HSE06 ΔSCF on r2SCAN+rVV10 geometries predicts that a Si atom (in a molecule with no bond to the surface; bonded to C and 3 Cl) of intact adsorbed Si(nPr)Cl3 on amorphous SiO2 surface at a coverage of 4.1 OH per nm² (at a coverage of 0.69/nm²) (remark: its lab check passed, but had no case like this; one small patch, and a learned potential made the glass; the surface is metastable, as it has a lower form) has a Si 2p3/2 binding energy (referenced to the vacuum level of the adsorbate-free surface, calibrated to one measured line) of 108.61 eV and a Si 2p3/2 BE shift from the substrate signal of -0.30 eV.
PBEsol ΔSCF on r2SCAN+rVV10 geometries predicts that a surface Si atom (bonded to 3 Si, and to C of the adsorbate; 0.3 Å below the adsorbate-free surface's top heavy atom; one of 4 alike) beside intact adsorbed benzene on bare Si(100), with buckled dimers (p(2×2)) (coverage 0.85 per nm²) has a Si 2p3/2 binding energy (referenced to the vacuum level of the adsorbate-free surface, calibrated to one measured line) of 104.35 eV and a Si 2p3/2 BE shift from the substrate signal of 0.01 eV.